First-principles data

Sb substituting for Si in SrPt3Si2 (P6/mmm) (16.7% Sb) was studied in r2SCAN, where its lattice parameter a equals 5.825 angstrom, its c-axis length equals 3.780 angstrom, its average nearest-neighbor distance at the 6-coordinate dopant site equals 2.743 angstrom and its relative change in mean atomic volume equals 5.611 %.